Calculated properties

compound  space group  method  remark  highest zone-center phonon frequency [cm⁻¹]
Zr3PdCu2Al3  P-62m  MACE-MPA-0 (machine-learned potential)  without LO-TO splitting  297